DFT results

Calculations on AsTeSe2 (space group No. 1) with r2SCAN yield a CBM effective mass of 1.24 m_0.

Calculations on Ag2CdSiTe4 (space group I-4) (carriers: electrons) with HSE06 with spin-orbit coupling where it matters, over all directions yield a CBM effective mass of 0.13 m_0.